{"compound": "MoO₂(C₂H₄)Cl/Mo(110)", "method": "rev-vdW-DF2", "Mo-H bond length within the adsorbate [Å]": 2.00, "longest C-H bond length within the adsorbate [Å]": 1.16, "C-C bond length within the adsorbate [Å]": 1.49, "Mo-Cl bond length within the adsorbate [Å]": 2.63, "longest Mo-O bond length within the adsorbate [Å]": 2.17}